Calculated properties

Within SOGGA, Zr2AgCd (#123) is found to have a bulk modulus of 109 GPa.
Within r²SCAN, Ra2Be4AsP3 (#38) is found to have a calculated band gap of 0.67 eV.